At the r2SCAN+rVV10 level, a short-circuited TiN(111)/Hf₀.₅Zr₀.₅O₂(001)/TiN(111) capacitor with a polar Pca2_1 film and N-terminated electrodes (8 cation planes thick, ordered alloy, rock-salt TiN strained to fit the film, abrupt single-domain model, polarization counted from cubic fluorite, with 1/2 H added for each outermost cation at its top interface, polarized toward the top interface, planes counted from the interface that the polarization points away from) (remark: not checked against measurements; an electrode reconstructed) shows an average cation Bader charge in cation layer 7 of 2.67 e and an average cation Bader charge in cation layer 8 of 2.59 e.
At the r2SCAN+rVV10 level, a shorted capacitor of polar (Pca21) Hf0.5Zr0.5O2 (001) on Ti-ended TiN(111) and under Ir(111) (8 cation planes thick, ordered alloy, rock-salt TiN and fcc Ir strained to fit the film, abrupt single-domain model, polarization counted from cubic fluorite, polarized away from the top interface, planes counted from the interface that the polarization points away from) (remark: not checked against measurements; the top electrode is strained by up to 6.9%; the film became distorted at an interface) shows an average cation Bader charge in cation layer 7 of 2.55 e and an average cation Bader charge in cation layer 8 of 2.00 e.